compound & case & functional & remark & nuclear quadrupole interaction constant C_Q(¹¹⁵In) [MHz] \\
\hline
low-density non-crystalline InGaZnO$_4$ (mass density 4.75 g/cm³) & In atom (bonded to 5 O; 3.58 Å from the defect) at an O vacancy holding two H (charge +2; as one H on metal and a hydroxyl; the missing O was bonded to 2 In and 1 Ga; nearest metals Ga at 1.7 Å, In at 2.0 Å, In at 2.3 Å, In at 3.6 Å and Zn at 4.6 Å) & HSE06 on r2SCAN geometries & such values missed their lab check, which had only other elements; a learned potential made the glass & 301 \\